DFT (PBEsol) run on TaNiP (Pnma, No. 62), (2 1 0) face, without spin polarization finished: surface energy γ = 1.91 J/m^2
r2SCAN+rVV10 run on LiAl5Sb4Te2 (C2, No. 5), (0 1 2) face finished: surface energy γ = 0.66 J/m^2
DFT (r2SCAN) run on Y2Zn3 (Cmcm), (111) surface (remark: perhaps lowered by a distortion) finished: surface energy γ = 1.12 J/m^2
r2SCAN+rVV10 run on ZnBeTe2 (R3m, No. 160), (11-20) face finished: surface energy γ = 0.45 J/m^2
DFT (r2SCAN) run on half-Heusler MnNiSb (F-43m), (110) surface finished: surface energy γ = 1.31 J/m^2
DFT (r2SCAN) run on Ni2MnGa (I4/mmm, No. 139), (1 0 1) face finished: surface energy γ = 2.06 J/m^2
r2SCAN+rVV10 run on MgNi4Th6N11 (Immm, No. 71), (1 1 4) face finished: surface energy γ = 1.70 J/m^2
DFT (r2SCAN) run on Pt14CuGe (P-1, No. 2), (2 0 1) face finished: surface energy γ = 1.57 J/m^2